According to r²SCAN with HSE06 band edges, a B substitutional on O (BO) in orthorhombic ZnMgO₂ (Pmc2₁, No. 26) (ordered alloy, 2a site coordinated by 2 Mg and 2 Zn at an average distance of 1.98 Å) (remark: an unsure finite-size correction) has a zero-phonon line for electron capture in charge state +5 of 1.96 eV.